First-principles data

| Compound | System | Method | Remark | Result |
|---|---|---|---|---|
| unmodified silver (111) | ordered monolayer of the phosphonic acid C18H39O3P (R-PO(OH)2 → RPO3* + H2, R = octadecyl), packing density 4.63 molecules/nm², 1 per supercell | rev-vdW-DF2 | not checked against measurements | grafting energy per molecule from the vapour onto the ungrafted surface (favourable when negative) -1.00 eV; ΔE_rxn per unit area (vs uncoated surface + gas, negative if exothermic) -4.7 eV/nm²; WF of the uncoated surface 4.77 eV |
| bare RuAl(110) | ordered monolayer of the carboxylic acid C13H26O2 (R-COOH → RCOO* + ½ H2, R = dodecyl), 3.19 molecules per nm², 2 per cell | BEEF-vdW on rev-vdW-DF2 geometries | not checked against measurements; r2SCAN+rVV10's magnetism here may be an artefact | grafting energy per molecule from the vapour onto the ungrafted surface (favourable when negative) -1.80 eV; WF of the uncoated surface 4.91 eV |
| unmodified niobium (110) | ordered monolayer of the carboxylic acid C5H10O2 (R-COOH → RCOO* + ½ H2, R = butyl), packing density 4.34 molecules/nm², 1 per supercell | BEEF-vdW on rev-vdW-DF2 geometries | not checked against measurements; a carboxylate has bent over, and binds through its carbon too | grafting energy per molecule from the vapour onto the ungrafted surface (favourable when negative) -2.81 eV |
| bare ZrN(100) | ordered monolayer of the carboxylic acid C7H6O2 (R-COOH → RCOO* + ½ H2, R = phenyl), 3.18 molecules per nm², 1 per cell | r²SCAN+rVV10 on rev-vdW-DF2 geometries | not checked against measurements | grafting energy per molecule from the vapour onto the ungrafted surface (favourable when negative) -3.45 eV; WF of the uncoated surface 2.28 eV |
| Si(111), with one OH on each top Si atom | ordered monolayer of the silanetriol C8H20O3Si (O-H* + R-Si(OH)3 → O-Si(OH)2R* + H2O, R = octyl), packing density 3.91 molecules/nm², 2 per supercell | BEEF-vdW on rev-vdW-DF2 geometries | not checked against measurements; the silanes aren't cross-linked | grafting energy per molecule from the vapour onto the ungrafted surface (favourable when negative) -0.96 eV |
| bare β-Mo2N(001) | ordered monolayer of the amine C8H19N (R-NH2 → RNH2*, R = octyl), 5.54 molecules per nm², 1 per cell | optB88-vdW on rev-vdW-DF2 geometries | not checked against measurements; r2SCAN+rVV10's magnetism here may be an artefact; the uncoated surface has a lower, rebuilt form | grafting energy per molecule from the vapour onto the ungrafted surface (favourable when negative) -1.92 eV |
| bare (110)-oriented NiAl surface | ordered monolayer of the thiol C4H10S (R-SH → RS* + ½ H2, R = butyl), packing density 3.46 molecules/nm², 2 per supercell | optB88-vdW on rev-vdW-DF2 geometries | not checked against measurements | grafting energy per molecule from the vapour onto the ungrafted surface (favourable when negative) -1.45 eV |
| bare rutile TiO2(110) | ordered monolayer of the carboxylic acid C12H24O2 (R-COOH → RCOO* + H*, R = undecyl, H* on a surface anion), 5.23 molecules per nm², 2 per cell | r²SCAN+rVV10 on rev-vdW-DF2 geometries | not checked against measurements; sensitive to the slab's thickness; not every molecule is bonded to the surface; protons moved, so the layer isn't quite the equation's product | grafting energy per molecule from the vapour onto the ungrafted surface (favourable when negative) -2.31 eV |
| unmodified copper (100) | ordered monolayer of the carboxylic acid C12H25NO2 (R-COOH → RCOO* + ½ H2, R = 11-aminoundecyl), packing density 4.51 molecules/nm², 2 per supercell | rev-vdW-DF2 | not checked against measurements | grafting energy per molecule from the vapour onto the ungrafted surface (favourable when negative) -1.88 eV; ΔE_rxn per unit area (vs uncoated surface + gas, negative if exothermic) -8.5 eV/nm²; WF of the uncoated surface 4.81 eV |
| bare WC(0001), ending in W | ordered monolayer of the thiol C6H6S (R-SH → RS* + ½ H2, R = phenyl), packing density 4.55 molecules/nm², 2 per supercell | rev-vdW-DF2 | not checked against measurements | grafting energy per molecule from the vapour onto the ungrafted surface (favourable when negative) -2.72 eV; ΔE_rxn per unit area (vs uncoated surface + gas, negative if exothermic) -12.4 eV/nm²; WF of the uncoated surface 5.12 eV |
| unmodified gold (111) | ordered monolayer of the amine C10H6F17N (R-NH2 → RNH2*, R = 1H,1H,2H,2H-perfluorodecyl), packing density 2.75 molecules/nm², 1 per supercell | rev-vdW-DF2 | not checked against measurements; without the herringbone reconstruction | grafting energy per molecule from the vapour onto the ungrafted surface (favourable when negative) -1.33 eV; ΔE_rxn per unit area (vs uncoated surface + gas, negative if exothermic) -3.7 eV/nm²; WF of the uncoated surface 5.47 eV |
| H-terminated (111) face of diamond, one H on every top C atom | ordered monolayer of the alkene C10H20 (C-H* + R-CH=CH2 → C-CH2CH2R*, R = octyl), packing density 5.21 molecules/nm², 2 per supercell | r²SCAN+rVV10 on rev-vdW-DF2 geometries | not checked against measurements | grafting energy per molecule from the vapour onto the ungrafted surface (favourable when negative) -1.03 eV |